## SrPb5Br12 (C2/m)
r2SCAN+rVV10 shifted to the HSE06 gap results
refractive index at 589 nm (perpendicular to the ab plane): 2.14
refractive index at 589 nm (along b): 2.24
refractive index at 589 nm (along a): 2.24

## K5CuPoO2 (#123)
r2SCAN+rVV10 shifted to the HSE06 gap results
refractive index at 589 nm (across c): 1.90
refractive index at 589 nm (along c): 1.97

## Ca4ZnCoSi4O14 (#81)
r2SCAN+U shifted to the HSE06 gap results
refractive index at 589 nm (across c): 1.70
refractive index at 589 nm (along c): 1.71

## SrEu2Ti2O7 (#139)
r2SCAN shifted to the HSE06 gap results
refractive index at 589 nm (across c): 1.29
refractive index at 589 nm (along c): 1.79

## AgPtF5 (#15)
r2SCAN shifted to the HSE06 gap results
refractive index at 589 nm (at 7° from c): 1.77
refractive index at 589 nm (nearly perpendicular to the bc plane): 1.86
refractive index at 589 nm (along b): 2.11

## HgAl2Te3S (P1)
r2SCAN+rVV10 shifted to the HSE06 gap results
refractive index at 589 nm (at 46° from a): 3.01
refractive index at 589 nm (at 28° from c): 3.07
refractive index at 589 nm (at 45° from a): 3.46

## Fr2Ag2TiSe4 (#21)
r2SCAN+rVV10 shifted to the HSE06 gap results
refractive index at 589 nm (along a): 2.57
refractive index at 589 nm (along b): 2.49
refractive index at 589 nm (along c): 2.55

## yttrium metaborate (YB3O6) (#29)
r2SCAN shifted to the HSE06 gap results
refractive index at 589 nm (along a): 1.80
refractive index at 589 nm (along b): 1.79
refractive index at 589 nm (along c): 1.81

## calcium metagermanate (CaGeO3) (#2)
r2SCAN shifted to the HSE06 gap results
refractive index at 589 nm (at 50° from b): 1.75
refractive index at 589 nm (at 40° from c): 1.76
refractive index at 589 nm (at 32° from a): 1.77

## LaNpBr6 (#174)
r2SCAN+rVV10 shifted to the HSE06 gap results
refractive index at 589 nm (across c): 1.97
refractive index at 589 nm (along c): 2.02

## YInS3 (#40)
r2SCAN+rVV10 shifted to the HSE06 gap results
refractive index at 589 nm (along a): 2.42
refractive index at 589 nm (along b): 2.32
refractive index at 589 nm (along c): 2.47

## ZnNiF5 (#14)
r2SCAN+U shifted to the HSE06 gap results
refractive index at 589 nm (along c): 1.60
refractive index at 589 nm (along b): 1.89
refractive index at 589 nm (perpendicular to the bc plane): 1.91